Computed values

When ordered Ta0.5Nb0.5Al2 (P2) is calculated with DFT (PBEsol), the volume is 16 Å³ per atom.
We ran r2SCAN meta-GGA on zinc-blende mercury selenide (+2.4% biaxial strain parallel to (001), zero out-of-plane strain) and found that its lowest optical phonon at the zone centre (negative if imaginary) is 98.96 cm⁻¹.
When Mg4TeSSe2 (Pm) is calculated with AM05, the volume is 27 Å³ per atom.
When In5GaSb6 (C2/m) (external pressure of 1 GPa) is calculated with r2SCAN meta-GGA, the calculated band gap is 0.0 eV.
When ordered Ta0.5Nb0.5N (Pmm2) (+2% biaxial strain parallel to (010), zero out-of-plane strain) is calculated with PET-OMat-S (machine-learned potential), the energy relative to the unstrained cell is 22.24 meV/atom and the mean in-plane stress, positive in tension is 15.26 GPa.
When a sheet of InGe2SbS5 (+3.6% biaxial strain in its plane) is calculated with r2SCAN meta-GGA (remark: doubtful), the electron affinity is 5.0 eV.
When MoGeSi (I4mm) is calculated with MACE-MPA-0 (machine-learned potential), the lowest optical phonon at the zone centre (negative if imaginary) is 177.6 cm⁻¹.
When Al3PAs2 (P3m1) is calculated with revPBE+D3(BJ), the elastic constant C13 is 41.83 GPa, the elastic constant C33 is 162.0 GPa, the elastic constant C44 is 39.52 GPa, the Poisson's ratio (Hill average) is 0.267, the Vickers hardness (empirical estimate) is 6.808 GPa and the longitudinal speed of sound in a polycrystal is 6.471 km/s.
When Co2FeAl (Fm-3m) (+1% uniaxial strain along [001]) is calculated with vdW-DF-cx (remark: doubtful), the density of states within about 0.2 eV of the Fermi level is 0.276 states/eV per atom and the spin polarisation near the Fermi level is 60.14 %.
We ran DFT (PBEsol) on SnSi6C7 (R3m) (+1.2% uniaxial strain along [0001]) and found that its volume is 11 Å³ per atom.
When Ni2HgSe3 (P-3m1) is calculated with PET-OMat-S (machine-learned potential), the volume is 20 Å³ per atom.
We ran rev-vdW-DF2 on orthorhombic germanium monosulfide (uniaxial strain ∥ [010]: +2%, transverse dimensions constant) and found that its mean distance to the nearest neighbour is 2.452 Å, its shortest distance from Ge to its first shell of neighbours is 2.452 Å and its longest distance from Ge to its first shell of neighbours is 2.487 Å.
We ran revPBE on BaSrZrSnO6 (F-43m) and found that its calculated band gap is 4.3 eV.
When LuGd2Ru4Ge4 (Immm) is calculated with PBE+U, the largest spin moment on one atom is 6.940 μB.
We ran MACE-MPA-0 (machine-learned potential) on V3PtZn8 (P4/mmm) (remark: not the ground state; without LO-TO splitting) and found that its highest zone-center phonon is 250 cm⁻¹.
When MnFeGe (P63/mmc) (+2.25% shear, axes [1-100] and [0001]) is calculated with DFT (PBEsol), the mean distance to the nearest neighbour is 2.388 Å, the shortest distance from Mn to its first shell of neighbours is 2.485 Å and the longest distance from Mn to its first shell of neighbours is 2.676 Å.
When GeTi2O6 (C2) is calculated with rigid-ion Morse (force field) (remark: doubtful), the lowest optical phonon at the zone centre (negative if imaginary) is 13.87 cm⁻¹.
We ran PET-OMat-S (machine-learned potential) on NaBi2 (Fd-3m) and found that its bulk modulus is 32 GPa.
We ran DFT (PBE) on a sheet of Hg2Ga2SSe3 (remark: doubtful) and found that its work function is 6.0 eV.
We ran optB88-vdW on Sn2GeSeTe2 (P-3m1) and found that its formation energy is -0.3 eV per atom.
We ran DFT (PBEsol) on CuIn (Pm-3m) and found that its density of states within about 0.2 eV of the Fermi level is 0.392 states/eV per atom and its energy relative to the P3m1 structure is -82.14 meV/atom.
We ran RPBE on Sc5YN6 (C2/m) and found that its calculated band gap is 0.0 eV.
We ran DFT (PBEsol) on Ba2LaPO6 (Fm-3m) (remark: without LO-TO splitting) and found that its highest zone-center phonon is 754 cm⁻¹.
When Si9Ge3N16 (P1) (-1.5% biaxial strain in the (100) plane, other dimensions held) is calculated with r2SCAN meta-GGA, the lowest optical phonon at the zone centre (negative if imaginary) is 156.2 cm⁻¹, the mean electronic relative permittivity is 4.156 and the long-wavelength refractive index (mean over directions) is 2.039.